DFT results

hexagonal AlCV<sub>2</sub> (P6<sub>3</sub>/mmc), Ta interstitial by optB86b-vdW on r2SCAN geometries (remark: not checked against measurements; it pushes an atom of V off its site) -> solution energy (against bulk Ta) 4.02 eV
first intermediate in the aqueous cleavage of the Si-O bond of Si(OH)3-OB(OH)3⁻ (a cluster model of borosilicate glass) by HF with H3PO4, 3 further explicit waters, etchant at 1 mol/L, its parts already together, associative path; at this point: adduct by B3LYP-D4/C-PCM -> Si-O distance (bond to the leaving group) 1.722 Å, Si-F distance (new bond) 1.747 Å, angle between the new bond and the bond to the leaving group 177 degrees
GaSb (F-43m), Si on Sb's site at the Sb core of the 30° Shockley partial, Burgers vector 1/6⟨112⟩, line along ⟨110⟩, glide plane (111), core structure: glide set, with its core atoms paired along the line, one defect per 17.3 Å of line by HSE06 on r2SCAN geometries (remark: the same calculation in r2SCAN missed its lab check in Si; includes the potential of a charged line, which depends on the cell; an electronic state is unsure) -> binding energy to the dislocation (positive if they attract, Fermi level 0.1 eV above the valence band) 0.26 eV, binding energy to the dislocation (positive if they attract, Fermi level 0.65 eV above the valence band) 0.26 eV
4H-CSi, complex of Ga incorporated on the Si sublattice and Mg incorporated on the Si sublattice, 4H polytype, charge 0, Cs symmetry, local vibrational mode: the 2nd highest of 3, mostly of atoms other than the defect's Mg, in a phonon gap by PBEsol at r2SCAN's lattice (remark: its lab check passed, but had no case like this) -> harmonic wavenumber 640 cm-1
Rh(100) slab with a SiH adsorbate layer, periodic surface cell of 1.16 square nanometres by rev-vdW-DF2 (remark: lies above a mixture of thinner and denser layers in rev-vdW-DF2) -> mean formation energy per adsorbate (2.6 per nm², against SiH4(g) and H2(g)) -2.60 eV
step HCOOH* + O* → HCOO* + OH* on Ru(10-15) with a preadsorbed O coverage of 8.9 nm⁻², periodic surface cell of 1.35 square nanometres by harmonic transition-state theory on rev-vdW-DF2 (remark: this method missed its lab check on clean surfaces' barriers; the layer rearranges into a higher form than its reference, and a lower one may exist; the search may have missed a lower arrangement of the layer) -> log10 of the backward rate constant in s⁻¹ (300 °C, per site at unit coverages) 6.4
Σ5 (210)[001] symmetric tilt coincidence-site-lattice boundary in CsCl-type NiAl with Cu occupying the Al site, most compressed Al substitutional site, solute coverage 1/0.73 nm⁻² by DFT (r2SCAN) (remark: not checked against measurements) -> segregation energy from a substitutional site in bulk NiAl (negative if bound) 0.00 eV
cubic Cu (Fm-3m), zirconium atoms randomly occupying copper lattice sites, 12.0 for every 100 atomic sites of the perfect crystal by LDA on PBEsol geometries -> density of states at the Fermi level 0.45 states/(eV atom)
a free-standing (10-10) film of 6 cation layers cut from wurtzite (P63mc) ZnO, 2×1 cell, bare, doped with 1 In for Zn and 1 N for O per 34 Å² cell, dopants in the second cation layer by LDA on r2SCAN+rVV10 geometries (remark: the same calculation in r2SCAN+rVV10 missed its lab check) -> segregation energy from the film's middle (negative if favorable) -0.138 eV per In
cubic CNb (Fm-3m), F interstitial, F_C plus the kicked-out C atom, p_F<sub>2</sub> = 1 bar, competing compounds not considered by r2SCAN+rVV10 on rescaled r2SCAN geometries (remark: not checked against measurements; the defect's cell may have distorted, which slightly raises its energy) -> log10 of the solubility in F atoms per host atom (100 °C) -20.2, log10 of the solubility in F atoms per host atom (400 °C) -12.4, log10 of the solubility in F atoms per host atom (800 °C) -8.7
fourth transition structure for aqueous hydrolysis of Si-N in Si(NH<sub>2</sub>)<sub>2</sub>F-N(SiH<sub>3</sub>)<sub>2</sub> with help from NH<sub>3</sub>, as a cluster model of silicon nitride, 3 further explicit waters, etchant at 1 mol/L, associative path; at this point: H transfer by B3LYP-D4/C-PCM -> Si-N distance (bond to the leaving group) 1.756 Å, magnitude of the imaginary frequency 970 cm-1
amorphous oxide of In and Zn in the atomic ratio 1:2, O atom (of those within 4 Å) whose 1s level changes most at an O vacancy (charge +2) by LAK ΔSCF on r2SCAN geometries (remark: not checked against measurements; a learned potential made the glass; without the cell's charged background, about 0.2 eV higher per unit of positive charge; some sites aren't minima in HSE06; some sites include a lasting rearrangement of the glass) -> core-level O 1s binding-energy shift (relative to its element's mean in the defect-free film, mean over 31 sites) 0.32 eV, core-level O 1s binding-energy shift (relative to its element's mean in the defect-free film, lowest of 31 sites) -0.89 eV, core-level O 1s binding-energy shift (relative to its element's mean in the defect-free film, highest of 31 sites) 1.00 eV, core-level O 1s binding-energy shift (relative to its element's mean in the defect-free film, mean over the 3 sites where it's bonded to 2 In and 1 Zn) -0.04 eV, core-level O 1s binding-energy shift (relative to its element's mean in the defect-free film, mean over the 8 sites where it's bonded to 2 In and 2 Zn) 0.30 eV, core-level O 1s binding-energy shift (relative to its element's mean in the defect-free film, mean over the 10 sites where it's bonded to 1 In and 3 Zn) 0.46 eV